With r2SCAN, we obtain for LaPd2Au [P4/mmm] a formation energy of -0.75 eV/atom.